Q: What does r2SCAN meta-GGA give for Ca2Co2O5 (P4/mmm, #123) (remark: not the ground state)?
A: The ρ_calc is 4.564 g/cm³, the average distance from each atom to its closest neighbor is 2.017 Å, the a is 3.711 Å and the average Co-site bond length (5 nearest neighbors) is 1.876 Å.

Task: estimate the r2SCAN meta-GGA result for Sr3RuO6 (C2/m, #12).
Answer: theoretical E_gap 0.0 eV

Task: estimate the SCAN result for TaP (Cmcm, #63).
Answer: electronic DOS in a window of about ±0.2 eV centered on the Fermi energy 0.404 states/eV per atom and average v_F 5.487 10⁵ m/s

Q: What does GGA-PBEsol give for TaNiGe (Imm2, #44)?
A: The theoretical E_gap is 0.0 eV.